DFT results

Q: What does r²SCAN give for LaRu2SiAs [I4mm]?
A: The absorption of a small sphere in water (400 to 700 nm) is 14 μm²/μm³ and the absorption of a small sphere in water (700 to 1350 nm) is 7.6 μm²/μm³.